First-principles data

| compound | system | functional | Ni···Cl separation in the bond undergoing cleavage [angstrom] | Mayer bond order for the Ni-Cl bond being cleaved | H···Si separation in the bond undergoing cleavage [angstrom] | Mayer bond order for the H-Si bond being cleaved | incipient Ni–Si bond distance [angstrom] | Mayer bond order of the incipient Ni···Si bond |
|---|---|---|---|---|---|---|---|---|
| activated complex of the gas-phase reaction in which SiHCl$_{3}$ silylates NiCl$_{2}$ to yield Ni(SiCl$_{3}$)Cl and HCl | triplet path | ωB97X-D3(BJ) | 2.34 | 0.56 | 1.99 | 0.25 | 2.35 | 0.64 |